Simulation summary

At the level of a mean-field microkinetic model on r²SCAN+rVV10//rev-vdW-DF2 (worse than guessing on published processes), thermal-mode ALD of Mo₅Si₃, step 1 Mo(C₆H₆)₂, step 2 SiH₂I₂, on the Si-terminated Mo₅Si₃(110) growth surface (doses: 10 Pa for 2 s then 100 Pa for 10 s, with 5 s purges) (remark: this model missed its lab check; the model has no sink for the precursor's carbon, so any that stays limits growth; some by-products' volatility is assumed; no growth of Mo5Si3; that may be false, as this functional puts deposition too far uphill; the lack of growth may be false, as a ligand can't leave in the model) shows a net growth per cycle (GPC) of Mo at 100 °C of 0.00 atoms/nm² and a net growth per cycle (GPC) of Si at 100 °C of 0.00 atoms/nm².